Computed values

| Compound | Symmetry | System | Method | Remark | Result | measured |
|---|---|---|---|---|---|---|
| Al4P2AsSb | Cm | - | GFN1-xTB (tight binding) | without LO-TO splitting | highest-frequency Γ mode without LO–TO splitting 415 1/cm | - |
| Al1 Se6 Sr2 Ta1 | #12 | - | MACE-MPA-0 (machine-learned potential) | - | E_f -1.15 eV per atom | - |
| ordered HfGe₀.₅Si₀.₅O₄ | #65 | - | DFT-PBE | - | directionally averaged hole effective mass (harmonic mean) 1.758 m0; G_Hill 119.9 GPa; VRH Young's modulus 305.2 GPa; ν_VRH 0.272; polycrystalline longitudinal sound velocity 7.146 km s⁻¹ | - |
| SiGe2C | P-4m2 | +0.5% uniaxial strain along [100] | PET-MAD-S 1.6 (machine-learned potential) | - | E_strained − E_unstrained 0.171 meV atom⁻¹; applied uniaxial stress (σ > 0 for tension) 0.755 GPa | - |
| ordered Sc₀.₅Ga₀.₅N | #166 | - | WC | - | calculated E_gap 1.39 eV | - |
| MgFeO2 | Pmmm | +0.5% biaxial strain in the (001) plane | DFT-r2SCAN | doubtful: the run may have ended in a false, metastable or unconverged electronic or spin state | density of electronic states g(E) within roughly 0.4 eV on either side of the Fermi level 0.404 states/eV per atom; largest atomic spin magnetic moment 3.538 μ_B | - |
| Sc2AlGaO6 | Cm | - | DFT-PBEsol | doubtful | directionally averaged hole effective mass (harmonic mean) 2.149 m0 | - |
| Ga5 In1 N6 | #8 | under uniaxial strain of +3% in the [100] direction, other dimensions fixed | GLLB-SC | - | me* 0.15 m0 | - |
| Ga1 O3 Sc1 | #161 | - | DFT-PBEsol | - | cell volume per atom 10.6 Å³ per atom | - |
| Al3 As1 Ga3 P5 | #1 | 1 GPa | DFT (LDA) | - | directionally averaged hole effective mass (harmonic mean) 0.261 m0 | - |
| Nb1 S4 W1 | #187 | - | PBE+D3(BJ) | - | E_f -1.04 eV per atom | - |
| ZrSe2 | P-3m1 | +2% uniaxial strain along [1-100] | PBE+D3(BJ) | - | calculated E_gap 0.00 eV | unstrained ZrSe2 (1T, P-3m1): band gap 1.1 eV |
| CoFeSe2 | P-4m2 | on the lattice of MnFeSe2 | DFT (LDA) | doubtful | calculated E_gap 0.00 eV | - |
| Al4 Ti3 W9 | #5 | biaxially strained by +0.8% in the (001) plane | MACE-MPA-0 (machine-learned potential) | - | E_strained − E_unstrained 2.993 meV atom⁻¹; average in-plane normal stress (+ tensile, − compressive) 3.774 GPa | - |
| Br2 H2 K2 Sr1 | #123 | - | MACE-MPA-0+D3(BJ) (machine-learned potential) | - | cell volume per atom 31.5 Å³ per atom | - |
| PbTiO3 | Pm-3m | on the lattice of PbZrO3 | DFT-PBEsol | doubtful | directionally averaged hole effective mass (harmonic mean) 1.694 m0 | - |